Calculated properties

Cu on La's site in hexagonal La2O3 (space group P-3m1) (net spin 0 μB at charge 0 and 1 μB at charge -1) was studied in DD-r2SCAN (remark: it has rearranged away from the named sites; such values missed their lab check), where its Franck–Condon energy E<sub>FC</sub> in final charge state 0, from the ground-state geometry of initial charge state -1 equals 1.27 eV, its Huang–Rhys S of the final charge state 0 after a vertical transition at the geometry of charge state -1 equals 28, its effective harmonic phonon energy of the q = 0 potential energy curve in the 0/-1 configuration coordinate diagram equals 41 meV, its Franck–Condon energy E<sub>FC</sub> in final charge state -1, from the ground-state geometry of initial charge state 0 equals 1.32 eV, its Huang–Rhys S of the final charge state -1 after a vertical transition at the geometry of charge state 0 equals 34 and its effective harmonic phonon energy of the q = -1 potential energy curve in the 0/-1 configuration coordinate diagram equals 35 meV.
Within PBEsol on r2SCAN geometries, Ga<sub>i</sub> diffusion in titanium disilicide (space group #63) (a < c < b) (remark: not checked against measurements) is found to have a migration barrier E<sub>m</sub> (∥ [100]) of 1.11 eV, an activation energy for migration within the (010) plane of 1.17 eV, a barrier to long-range 3D migration of 2.24 eV, a formation energy of the highest transition state for Ga migration, referenced to bulk Ga of 5.43 eV, a relative energy of the true interstitial configuration, referenced to the most stable configuration with the atom on a host site of 0.37 eV and a migration barrier for purely interstitial diffusion, without occupying a host lattice site of 2.00 eV.
An ordered monolayer of the phosphonic acid C8H19O3P (R-PO(OH)2 → RPO3H* + ½ H2, R = octyl) on bare (100)-oriented ZrN surface (3.82 molecules/nm², 2 per cell) was studied in rev-vdW-DF2 (remark: this kind of calculation missed its lab check; such changes were mostly too negative), where its work function shift ΔΦ on coating equals 0.26 eV.
A surface O atom (bonded to 3 Ti, and to Hf of the adsorbate; 1.2 Å below the adsorbate-free surface's top heavy atom) beside reacted Hf(NMe2)4 (split into C6H18HfN3 (on O and Ti) and C2H6N (on Ti)) on bare rutile TiO2(110) (coverage 0.87 per nm²) was studied in r2SCAN ΔSCF on r2SCAN+rVV10 geometries (remark: its lab check passed, but had no case like this; other products may be lower), where its BE(O 1s) relative to E<sub>vac</sub> of the surface prior to adsorption (single-line experimental calibration) equals 536.25 eV, its XPS chemical shift of O 1s from the substrate component equals 0.19 eV, its ΔBE_initial(O 1s) vs. substrate peak equals 0.04 eV and its final-state component of the O 1s CLS (referenced to the substrate line) equals 0.15 eV.
Within r2SCAN+rVV10//rev-vdW-DF2, the reaction Al(N(CH3)2)(iPr-amd)* → Al(N(CH3)2)* + iPr-amd* on Al-terminated NiAl(100) (iPr-amd: N,N'-diisopropylacetamidinate) (remark: the same calculation in rev-vdW-DF2 missed its lab check) is found to have an activation energy (E<sub>a</sub>) relative to the adsorbed reactant state of 0.66 eV.
the decomposition SiH<sub>3</sub>SiH<sub>2</sub>SiH<sub>2</sub>* → SiH<sub>2</sub>SiH<sub>2</sub>* + SiH<sub>3</sub>* on MoSi<sub>2</sub>(110) (tetragonal, Mo/Si-terminated) was studied in RPBE//rev-vdW-DF2 (remark: not checked against measurements; a bond is so stretched that an adsorbate may be little more than its pieces), where its energy change of the surface reaction, each species adsorbed on its own equals 0.08 eV.
the reaction CH3CH2CH* → CH3CH2C* + H* on Al-terminated Ni2Al3(10-11) was studied in optB88-vdW//rev-vdW-DF2 (remark: the same calculation in rev-vdW-DF2 missed its lab check), where its activation energy (E<sub>a</sub>) relative to the adsorbed reactant state equals 1.37 eV.
An ordered monolayer of the sulfonic acid C8H18O3S (R-SO3H → RSO3* + H*, R = octyl, H* on a surface anion) on bare (100)-oriented MgO surface (4.55 molecules/nm², 2 per cell) was studied in optB88-vdW on rev-vdW-DF2 geometries (remark: not checked against measurements), where its ΔE<sub>rxn</sub> per molecule (vs uncoated surface + gas, negative if favourable) equals -2.99 eV.
Within DD-PBE0 on HSE06 geometries, a F substitutional on O next to a Hf substitutional on Al in corundum (aluminum oxide) (charge +1, spin 1/2, about C1 symmetry, nucleus: Al with 5 O at 1.77 to 2.03 Å, 2.8 Å from the atom with the most spin) (remark: the isotropic part lacks core polarization) is found to have a ²⁷Al Fermi contact coupling A<sub>iso</sub> of 139 MHz and a ²⁷Al dipolar hyperfine coupling b (A<sub>∥</sub> = a<sub>iso</sub> + 2b) of 13.3 MHz.
the gas-phase reaction BMe2(CF3) → BMe2 + CF3 was studied in a collision-limit estimate on CCSD(T)//PBE0-D3(BJ) (remark: not checked against measurements), where its log10(k∞,max/s⁻¹) at 200 °C equals -29.2, its log10(k∞,max/s⁻¹) at 300 °C equals -20.7 and its log10(k∞,max/s⁻¹) at 400 °C equals -14.7.
non-centrosymmetric orthorhombic Pca21 ZrO<sub>2</sub> with Se on 3.12% of the anion positions (Zr<sub>32</sub>O<sub>62</sub>Se<sub>2</sub> supercell, cell shape and volume relaxed to zero stress) was studied in r2SCAN (remark: not checked against measurements), where its a-axis lattice constant equals 5.324 Å, its unit-cell dimension along the b axis equals 5.118 Å and its c-axis length equals 5.124 Å.
The reaction AlMe3 → AlMe2* + Me* (dissociative adsorption) on fully dehydroxylated α-quartz SiO<sub>2</sub>(0001) surface terminated by siloxane bridges (A<sub>cell</sub> = 1.44 nm²) was studied in RPBE//r2SCAN+rVV10 (remark: not checked against measurements; another bond may react more easily; may be largely strain), where its final-state energy referenced to the separated reactants equals 3.07 eV.
Within harmonic transition-state theory on rev-vdW-DF2, the reaction Si3H8* → SiH3SiHSiH3* + H* on Si-terminated MnP-type RhSi(011) (axes b < a < c) precovered with 4.4 PF3 per nm² (slab cell with a surface area of 1.58 nm²) (remark: this method missed its lab check on clean surfaces' barriers) is found to have a log₁₀ of the reaction probability per gas-surface collision at 300 °C, without blocking by the layer of -7.8.
the reaction Rh(CH2CHCHCH2)(Cp)* → Rh(cyclo[CCHCHCHCH])(CH2CHCHCH2)* + H* on Rh(100) was studied in harmonic transition-state theory on r2SCAN+rVV10//rev-vdW-DF2 (remark: the same calculation in rev-vdW-DF2 missed its lab check on barriers; it probably has a faster way to split), where its base-10 logarithm of the reactive sticking coefficient at 300 °C equals 0.0.
the OH⁻ + N(CH<sub>3</sub>)<sub>4</sub>⁺ cleavage of SiH<sub>3</sub>-H at its Si-H bond in water (associative route in 1 M pre-associated etchant with 3 extra explicit solvent waters) was studied in LC-ωPBE-D3(BJ)/SMD//B3LYP-D4 (remark: this method missed its lab check; rough, as its top isn't a saddle), where its overall free-energy barrier ΔG‡ (25 °C, largest climb from the reactants or any earlier minimum) equals 49.5 kJ/mol and its decadic logarithm of the Eyring–Polanyi rate per bond in s⁻¹ at 25 °C with the pre-formed etchant complex at 1 mol dm⁻³ equals 4.1.
a 6-layer WS<sub>2</sub> film with stacking AbA BcB AbA CaC AbA BcB, lettered from the bottom (stacking listed bottom to top, anions in uppercase) was studied in optB86b-vdW (remark: not checked against measurements), where its a (fixed at the monolayer value) equals 3.168 Å, its potential step ΔV (upper minus lower vacuum) equals -57.3 mV and its vertical 2D polarization (up is positive) equals -0.507 pC/m.
Nb on Si's site at the Si core of the Lomer edge dislocation in SiC (space group F-43m) (Burgers vector 1/2⟨110⟩, line along ⟨110⟩, glide plane (001), core structure: 5/7 ring, one defect per 12.3 Å of line) was studied in HSE06 on r2SCAN geometries (remark: the same calculation in r2SCAN missed its lab check in Si; the crystal between the cell's cores is strongly sheared), where its dislocation binding energy for a Fermi level 0.34 eV above the valence band maximum, positive if attractive equals 1.47 eV and its dislocation binding energy for a Fermi level 2.18 eV above the valence band maximum, positive if attractive equals 1.93 eV.
The etch step *Hf + *OH + HCl(g) → *Hf-Cl + H2O(g) (HCl turning OH into H2O) on OH-covered amorphous HfO<sub>2</sub> (6.7 nm⁻²) (1.19 nm² slab cell) was studied in transition-state theory on RPBE//r2SCAN+rVV10 (remark: not checked against measurements; a barrierless path may exist; a higher saddle may lie on the way; a lower path may exist; one patch of a glass that a learned potential made; the products lie above the transition state; the saddle covers only a later part of the step), where its log10 of the gas-surface reaction rate per open site in s⁻¹ at 1 Torr and 250 °C, gas phase as the initial state equals 2.3, its log10 of the gas-surface reaction rate per open site in s⁻¹ at 1 Torr and 600 °C, gas phase as the initial state equals 2.0 and its log10(k [s⁻¹]) from the initial minimum at 25 °C equals 11.0.
the aqueous cleavage of the Si-H bond of SiH2(CH3)-H (a cluster model of hydrogen-rich SiC or SiCO) by OH⁻ (3 further explicit waters, etchant at 1 mol/L, an alternative to the lowest path found, associative path) was studied in LC-ωPBE-D3(BJ)/SMD//B3LYP-D4 (remark: this method missed its lab check), where its overall free-energy barrier ΔG‡ (25 °C, largest climb from the reactants or any earlier minimum) equals 86.7 kJ/mol.
Within rev-vdW-DF2, the splitting of adsorbed SiH<sub>2</sub>I<sub>2</sub> into adsorbed SiH<sub>2</sub>I and one iodine adatom on Si-terminated NbSi<sub>2</sub>(10-12) with silicon predeposited at an areal density of 13.7 atoms/nm² (slab cell with a surface area of 1.53 nm²) (remark: this method missed its lab check on clean surfaces' barriers; the layer has a lower arrangement that the search missed) is found to have an activation energy (E<sub>a</sub>) relative to the adsorbed reactant state of 0.20 eV and a saddle-point energy with respect to the gaseous reactant of -0.46 eV.
NH2 adsorbed on bare Si(111), with adatoms and rest atoms (2×2) (coverage 0.65 per nm², intact) was studied in r2SCAN+rVV10 (remark: this method missed its lab check; the gap nearly closes, so it's sensitive to the cell and method), where its energy of adsorption, negative when adsorption is favorable equals -3.62 eV.
Within r2SCAN with semicore states, a Zn atom (bonded to 5 O at 1.92 to 2.50 Å) in amorphous mixed oxide of indium, gallium and zinc in the atomic proportions 2:1:3 (defect-free, melt-quenched sample 5) (remark: such values missed their lab check; a learned potential made the glass) is found to have a zinc-67 quadrupolar coupling C_Q of 12.3 MHz.
An O atom (bonded to 1 In, 1 Ga and 1 Zn; 3.29 Å from the defect) at an O vacancy (charge 0; the missing O was bonded to 2 In and 1 Ga; nearest metals In at 1.5 Å, Ga at 1.7 Å, Zn at 2.5 Å, In at 2.7 Å and Ga at 3.0 Å) in InGaZnO<sub>4</sub> (amorphous, low density, 4.75 g/cm³) was studied in HSE06 on r2SCAN geometries (remark: such values missed their lab check; a learned potential made the glass; includes a lasting rearrangement of the glass), where its electric quadrupole coupling constant C_Q of the O-17 nucleus equals 5.24 MHz.
Within RPBE//rev-vdW-DF2, decomposition of adsorbed Ru(CH<sub>2</sub>CHCHCH<sub>2</sub>)(CO)<sub>3</sub> to adsorbed Ru(CH<sub>2</sub>CHCHCH<sub>2</sub>)(CO)<sub>2</sub> and adsorbed CO on Ru(0001) with 10.1 preadsorbed O atoms per nm² (slab cell with a surface area of 1.59 nm²) (remark: the barrier may be too high, as the path starts above the reactants' lowest state; the saddle has no imaginary mode on a rigid slab) is found to have a saddle-point energy with respect to the gaseous reactant of 1.56 eV.